Calculated properties

crystal & space group & system & method & N(E) within ~0.4 eV of E$_F$ [states/eV per atom] \\
\hline
Ti2NbSi2 & P4/mbm & neutral Si vacancy, 30-atom cell & r2SCAN & 0.592 \\
Hf$_3$Co$_4$Ge$_2$Si$_2$ & Immm, No. 71 & neutral Ge-site vacancy, supercell size: 33 atoms & HSE06 & 0.387 \\